[PBEsol + non-self-consistent spin-orbit coupling on rescaled r2SCAN geometries] tetragonal MoSi2 [I4/mmm, no. 139] (remark: not checked against measurements): bulk ballistic conductance per area at 300 K (along [001]) = 0.140 ×10¹⁵ S/m²
[ωB97M-V//ωB97X-D3(BJ)] gaseous SiEt⁻, triplet, anion of: ethylsilicon (remark: the singlet is spin-contaminated, so the true gap is probably about twice this): electronic energy of the singlet relative to the triplet = 0.25 eV
[ωB97M-V//ωB97X-D3(BJ)] dissociation of WSF2⁻ into WF2⁻ and S in the gas phase (remark: not checked against measurements; a ground state's spin is unsure): dissociation energy at 0 K = 5.87 eV
[HISS] F on O's site in amorphous In-Ga oxide (In:Ga = 1:5), at an O site originally bonded to Ga at 1.84 Å, Ga at 1.90 Å, Ga at 1.98 Å, Fermi level at the conduction band minimum, against ½F2 and ½O2 (remark: a learned potential made the glass; not checked against measurements; one site in one model): formation energy (charge +1) = 0.23 eV